First-principles data

r²SCAN hyperfine tensor gives the +1 charge state of ClV with three tin atoms in back positions in 3C-SiC strained by (+0.4, −2, −2)% a b(¹³C) at C1 of 21.2 MHz.